DFT results

Within rMS-RPBEl, a PdIn₄(1 0 1) slab [P4/nbm] (8.5-Å-thick slab) is found to have a density of states within about 0.2 eV of the Fermi energy of 0.480 states/eV per atom.

Within r²SCAN+D3(BJ)-ATM, the (110) surface of RhAg3Zn4 [P4/mmm] (6.5 Å film) (remark: doubtful) is found to have a density of states within about 0.2 eV of the Fermi energy of 0.305 states/eV per atom.

Within r2SCAN meta-GGA, a (11-20) film of LaZrPd2Sb2 (about 9 Å thick (on the ordered crystal's own axes)) is found to have a density of states within about 0.2 eV of the Fermi energy of 0.660 states/eV per atom.

a ZrAu₂(1 0 0) slab [I4/mmm] (7.1-Å-thick slab) was studied in DFT (PBEsol), where its density of states within about 0.2 eV of the Fermi energy equals 0.830 states/eV per atom.

an IrPt₂B₂(0 0 1) slab [C2/m] (10.8-Å-thick slab) was studied in r2SCAN meta-GGA, where its density of states within about 0.2 eV of the Fermi energy equals 0.347 states/eV per atom.

Within HSE06 hybrid DFT, IrCo5 [P-62m] (remark: doubtful: the run may have ended in a false, metastable or unconverged electronic or spin state) is found to have a density of states within about 0.2 eV of the Fermi energy of 0.341 states/eV per atom and a near-EF spin polarization of -40.16 %.

a ScMnSi(1 0 0) slab [P4/nmm] (3.7-Å-thick slab) was studied in r2SCAN meta-GGA, where its density of states within about 0.2 eV of the Fermi energy equals 0.879 states/eV per atom, its near-EF spin polarization equals 21.90 % and its maximum local spin moment equals 3.081 Bohr magnetons.

an Y₅SbBi₄(1 0 0) slab [Immm] (8.8-Å-thick slab) was studied in HSE06 hybrid DFT, where its density of states within about 0.2 eV of the Fermi energy equals 0.079 states/eV per atom.

Within DFT (PBEsol), an ordered TaW₀.₅Mo₀.₅(1 1 0) slab [P4mm] (4.5-Å-thick slab) is found to have a density of states within about 0.2 eV of the Fermi energy of 1.267 states/eV per atom.

Within HSE06 hybrid DFT, the (10-11) surface of CoPt2Al4 [R-3m] (10.7 Å film) is found to have a density of states within about 0.2 eV of the Fermi energy of 0.154 states/eV per atom.

a Ti₄W(0 1 0) slab [P2₁/m] (9.1-Å-thick slab) was studied in HSE06 hybrid DFT, where its density of states within about 0.2 eV of the Fermi energy equals 0.865 states/eV per atom.

Within r²SCAN+SOC, Ti₂NbMo₃ [Amm2] is found to have a density of states within about 0.2 eV of the Fermi energy of 0.836 states/eV per atom.

Within HSE06 hybrid DFT, an ordered CoGa₀.₇₅Al₀.₂₅(1 1 0) slab [P4/mmm] (10.0-Å-thick slab) is found to have a density of states within about 0.2 eV of the Fermi energy of 0.366 states/eV per atom.

The (110) surface of Ir3Ni [P4/mmm] (7.6 Å film) was studied in HSE06 hybrid DFT, where its density of states within about 0.2 eV of the Fermi energy equals 1.214 states/eV per atom.

V4N2PAs [P-6m2] was studied in r2SCAN meta-GGA, where its density of states within about 0.2 eV of the Fermi energy equals 0.661 states/eV per atom.

Within DFT-LDA, a BaAl₂Ge₂(1 0 1) slab [I4/mmm] (8.1-Å-thick slab) is found to have a density of states within about 0.2 eV of the Fermi energy of 0.345 states/eV per atom.